| Crystal | Space group | Theory | Result |
|---|---|---|---|
| MgRh14Ir | No. 123 | r²SCAN | V_zz(Mg) -0.09 ×10²¹ V/m²; EFG asymmetry parameter η at the Mg site 0.00; absolute value of the nuclear quadrupole coupling constant of magnesium 0.455 MHz; highest pure quadrupole resonance frequency of magnesium 0.137 MHz |
| Cu2InSe2S | No. 9 | r²SCAN | V_zz(In) 3.93 ×10²¹ V/m²; EFG asymmetry parameter η at the In site 0.97; absolute value of the nuclear quadrupole coupling constant of indium 73.3 MHz; highest pure quadrupole resonance frequency of indium 11.2 MHz; V_zz(S) 4.73 ×10²¹ V/m²; EFG asymmetry parameter η at the S site 0.11 |